DFT results

Calculations on triclinic Zn3MgCd4O8 (P1) with r2SCAN meta-GGA yield an electron effective mass of 0.14 m_e.

With r2SCAN meta-GGA, we obtain for substitutional tin on the niobium site in tetragonal W3Nb (P42/mmc) (1 of 8 replaced) a lattice constant a of 5.114 Å, a lattice constant c of 5.091 Å, a mean distance from the doped site to its 14 nearest neighbours of 2.987 Å and a change in volume per atom of 0.379 %.

With DFT (PBEsol), we obtain for rhombohedral Al4CuNi2 (R-3m) a volume of 13.3 Å³/atom.

Calculations on tetragonal Mo9W(110) surface (P4/mmm) (t_film = 6.6 Å) with PET-OMat-S (machine-learned potential) yield a surface energy of 2.86 J/m2.

Calculations on trigonal Ni3Sr2 (P-3m1) with MACE-MPA-0 (machine-learned potential) yield a shear modulus (Hill average) of 22.08 GPa, a Young's modulus (Hill average) of 58.10 GPa, an elastic constant C11 of 128.3 GPa, an elastic constant C12 of 45.82 GPa, an elastic constant C13 of 15.52 GPa and an elastic constant C33 of 83.15 GPa.

Calculations on FeAl3Si2 (I4cm) with MS1 yield a density of states within about 0.4 eV of the Fermi level of 0.233 states/eV per atom.

Calculations on Si substituting for Sb in La3Sb (Pm-3m) (1 in 8) with SG4 (remark: doubtful: it includes the strain energy of another functional's geometry) yield a substitution energy of 1.31 eV.

With MACE-MPA-0 (machine-learned potential), we obtain for CrTi2MoN4 (P3m1) an elastic constant C44 of 121.6 GPa, a Poisson's ratio (Hill average) of 0.295, a longitudinal speed of sound in a polycrystal of 9.070 km/s, a transverse speed of sound in a polycrystal of 4.892 km/s and an elastic Debye temperature of 767.5 K.

Calculations on substitutional gold on the zinc site (site 6 of 6) in trigonal Zn3HgS3Se (P3m1) (1 of 18 replaced) with r²SCAN+D3(BJ) (remark: doubtful: the moment doesn't fit the electron count, so bands are partly filled on this k-mesh) yield a net spin moment of the cell of 0.600 μB and a largest spin moment on one atom of 0.160 μB.

Calculations on the (010) surface of MoRuNi (P21/m) (6.3 Å film) with DFT (PBEsol) yield a work function of 4.94 eV.

Calculations on hexagonal Cu5Si(10-10) surface (P-62m) (t_film = 7.6 Å) with HSE06 hybrid DFT (remark: doubtful: it includes the strain energy of another functional's geometry) yield a surface energy of 1.36 J/m2.

With PET-MAD-S 1.6 (machine-learned potential), we obtain for a neutral vacancy on the titanium sublattice in hexagonal Pt3Ti2Zr3 (P63/mcm) (vs. pure elements, 32 atoms/cell) a formation energy of 2.08 eV.